{"formula": "hexagonal La₂O₃", "case": "lanthanum-site hafnium neighboring an oxygen-site vacancy, charge 0, spin 1/2, on the O site with 4 La at a mean 2.39 Å, about Cs symmetry, nucleus: La with 7 O at 2.37 to 2.88 Å, 3.75 Å from the atom with the most spin, mean of 2 alike", "xc": "DD-PBE0 on HSE06 geometries", "remark": "hardly checked against measurements for such a metal; this charge is never the stable one; the orbital term is left out, and may be large; the isotropic part lacks core polarization", "A_iso(¹³⁹La) [MHz]": -14.3, "anisotropic ¹³⁹La hyperfine coupling constant b (A∥ = a + 2b) [MHz]": 2.34}